Simulation summary

compound	symmetry	method	absorption cross section per unit volume of a small sphere in water from 400 to 700 nm [μm²/μm³]	absorption cross section per unit volume of a small sphere in water from 700 to 1350 nm [μm²/μm³]
hexagonal thallium molybdenum selenide (TlMo$_{3}$Se$_{3}$)	#176	r2SCAN+rVV10	5.6	0.95